Computed values

Task: estimate the PBEsol result for Co2 Si2 Zr1 (No. 139).
Answer: elastic constant C33 347.3 GPa, elastic constant C44 123.5 GPa, Poisson's ratio (Hill average) 0.254, longitudinal speed of sound in a polycrystal 7.303 km/s, transverse speed of sound in a polycrystal 4.194 km/s and elastic Debye temperature 587.5 K